[DFT (r2SCAN)] Al3AsP6Sb4 (R3m): cell volume per atom = 28.5 Å³/atom
[DD-RSH-CAM] BrCN (I4mm), at 4 GPa: calculated min. direct gap = 7.263 eV
[DFT-LDA] GaSnTi4 (P-6m2): N(E) within ~0.2 eV of E_F = 0.987 states/eV per atom
[r2SCAN+D3(BJ)] C4Se6 (P21/c), at 1 GPa: cell volume per atom = 20.6 Å³/atom
[hybrid DFT (HSE06)] Cd4GeO8Si (P2/m): calculated min. direct gap = 2.432 eV, directional harmonic mean hole mass ⟨1/m_h*⟩⁻¹ = 2.106 mₑ
[DFT (r2SCAN)] AuPd5Sb (P4/mmm): N(E) within ~0.2 eV of E_F = 0.478 states/eV per atom, arithmetic mean of the Voigt and Reuss shear moduli = 40.62 GPa, Young's modulus E in the Hill approximation = 112.1 GPa, elastic constant C11 = 186.4 GPa, elastic constant C12 = 132.5 GPa, elastic constant C13 = 143.4 GPa
[DFT (r2SCAN)] IrNi5 (P-62m), +0.75% biaxial strain in the (0001) plane: cell volume per atom = 11.4 Å³/atom
[TASK] AlB2GaP4 (P3m1): directional harmonic mean hole mass ⟨1/m_h*⟩⁻¹ = 0.378 mₑ